Computed values

α-cristobalite SiO2(101) with a single-silanol density of 4.9 nm⁻², band of the rock of CH3 bonded to C (mixed with the C-C stretch of CH3 bonded to C; rock of CH2 bonded to C and N; the 2nd highest in wavenumber of 7 such; 6 modes per cell) at the reacting site after the step O-H* + Hf(NEt2)4 → O-Hf(NEt2)3* + HNEt2, 1.6 nm² per periodic cell / r2SCAN+rVV10 (remark: such values missed their lab check in r2SCAN+rVV10; the product may have lower forms) / lowest harmonic normal-mode frequency within the band 1077 cm⁻¹ / highest harmonic frequency in the band 1124 cm⁻¹
otherwise H-terminated Si(110), band of the rock of CH3 bonded to Si (mixed with the rock of CH3 bonded to Ga; 2 modes per cell) at the reacting site after the step Ga(CH3)3(g) → Ga(CH3)2* + CH3* (at two bonded surface atoms (bare Si and bare Si)), 1.3 nm² per periodic cell / r2SCAN+rVV10 (remark: the product may have lower forms) / lowest harmonic normal-mode frequency within the band 775 cm⁻¹ / highest harmonic frequency in the band 779 cm⁻¹
β-Si3N4(10-10) functionalized with NH2 at 4.5/nm² and NH at 4.5/nm², band of the scissor of NH2 bonded to Si (2 modes per cell) at the reacting site before the step N-H* + SiMe3(NMe2) → N-SiMe3* + HNMe2, 1.3 nm² per periodic cell / r2SCAN+rVV10 (remark: such values missed their lab check in r2SCAN+rVV10) / lowest harmonic normal-mode frequency within the band 1585 cm⁻¹ / highest harmonic frequency in the band 1598 cm⁻¹